First-principles data

We ran r2SCAN on ErCuSn intermetallic (space group P6₃/mmc, no. 194) and found that its energy width ΔE of the hyperbolic window is 0.20 eV and its interband ε2 averaged over 800–2500 nm is 30. When SmPdCd intermetallic (space group P-62m, no. 189) is calculated with r2SCAN, the energy width ΔE of the hyperbolic window is 0.00 eV and the interband ε2 averaged over 800–2500 nm is 40. We ran r2SCAN on the zinc indium gallium germanide ZnIn₃Ga₃Ge₂ (space group P-62m, no. 189) and found that its energy width ΔE of the hyperbolic window is 0.00 eV and its interband ε2 averaged over 800–2500 nm is 93. We ran r2SCAN on RhPd₆Ag intermetallic (space group P4/mmm, no. 123) and found that its energy width ΔE of the hyperbolic window is 0.00 eV and its interband ε2 averaged over 800–2500 nm is 62. When the lanthanum nickel germanide La₃Ni₃Ge₂ (space group Cmcm, no. 63) is calculated with r2SCAN, the energy width ΔE of the hyperbolic window is 0.00 eV and the interband ε2 averaged over 800–2500 nm is 38. We ran r2SCAN on Ca₃Pt₂Ga₃ intermetallic (space group Cmcm, no. 63) and found that its energy width ΔE of the hyperbolic window is 0.00 eV and its interband ε2 averaged over 800–2500 nm is 38. When the calcium gold germanide Ca₂Au₅Ge₂ (space group P4/mmm, no. 123) is calculated with r2SCAN, the energy width ΔE of the hyperbolic window is 0.00 eV and the interband ε2 averaged over 800–2500 nm is 37. We ran r2SCAN on ScRh2Si2 (space group I4/mmm) and found that its energy width ΔE of the hyperbolic window is 0.00 eV and its interband ε2 averaged over 800–2500 nm is 31. We ran r2SCAN on Mg₂Ag₃Al intermetallic (space group Cmcm, no. 63) and found that its energy width ΔE of the hyperbolic window is 0.00 eV and its interband ε2 averaged over 800–2500 nm is 21. When Ni₃Ir intermetallic (space group Cmmm, no. 65) is calculated with r2SCAN, the energy width ΔE of the hyperbolic window is 0.00 eV and the interband ε2 averaged over 800–2500 nm is 59. When Sr3Zn2 (space group P4/mbm) is calculated with r2SCAN, the energy width ΔE of the hyperbolic window is 0.00 eV and the interband ε2 averaged over 800–2500 nm is 35. When Ca₃Zn₉Al₂ intermetallic (space group Immm, no. 71) is calculated with r2SCAN, the energy width ΔE of the hyperbolic window is 0.00 eV and the interband ε2 averaged over 800–2500 nm is 49. We ran r2SCAN on Au₆Bi₅ intermetallic (space group Cmmm, no. 65) and found that its energy width ΔE of the hyperbolic window is 0.00 eV and its interband ε2 averaged over 800–2500 nm is 48. When the yttrium palladium arsenide Y₅Pd₂As (space group I4/mcm, no. 140) is calculated with r2SCAN, the energy width ΔE of the hyperbolic window is 0.00 eV and the interband ε2 averaged over 800–2500 nm is 38. When the lithium platinum arsenide Li₃Pt₂As (space group I4₁/amd, no. 141) is calculated with r2SCAN, the energy width ΔE of the hyperbolic window is 0.00 eV and the interband ε2 averaged over 800–2500 nm is 30. When the yttrium cobalt phosphide YCo₂P₂ (space group P-3m1, no. 164) is calculated with r2SCAN, the energy width ΔE of the hyperbolic window is 0.00 eV and the interband ε2 averaged over 800–2500 nm is 20. When BaPdAl intermetallic (space group Pbcm, no. 57) is calculated with r2SCAN, the energy width ΔE of the hyperbolic window is 0.00 eV and the interband ε2 averaged over 800–2500 nm is 28. We ran r2SCAN on AsC₂Sc₆Se₃ (space group C2/m, no. 12) and found that its energy width ΔE of the hyperbolic window is 0.00 eV and its interband ε2 averaged over 800–2500 nm is 1.2. We ran r2SCAN on Hf₃Pt₄Zn₂ intermetallic (space group C2/m, no. 12) and found that its energy width ΔE of the hyperbolic window is 0.00 eV and its interband ε2 averaged over 800–2500 nm is 39. When La₂IrIn₈ intermetallic (space group P4/mmm, no. 123) is calculated with r2SCAN, the energy width ΔE of the hyperbolic window is 0.00 eV and the interband ε2 averaged over 800–2500 nm is 39. We ran r2SCAN on YIr3 (space group R-3m) and found that its energy width ΔE of the hyperbolic window is 0.00 eV and its interband ε2 averaged over 800–2500 nm is 60. When ScCu₂Zn₂ intermetallic (space group P2₁/m, no. 11) is calculated with r2SCAN, the energy width ΔE of the hyperbolic window is 0.00 eV and the interband ε2 averaged over 800–2500 nm is 35. We ran r2SCAN on Sc4HfN4 (space group R-3m) and found that its energy width ΔE of the hyperbolic window is 0.00 eV and its interband ε2 averaged over 800–2500 nm is 28. When Sc₆MgIn₅ intermetallic (space group Immm, no. 71) is calculated with r2SCAN, the energy width ΔE of the hyperbolic window is 0.00 eV and the interband ε2 averaged over 800–2500 nm is 29.